r2SCAN+rVV10 run on PH₃ on a Ge(100)-(2×1) slab whose dimer atoms each carry one Cl, intact molecule, surface coverage 0.78 nm^-2 finished: minimum nonbonded P(ads)···Cl(surf) distance = 3.56 Å, largest-magnitude change in P-H bond length on adsorption (signed) = -0.001 Å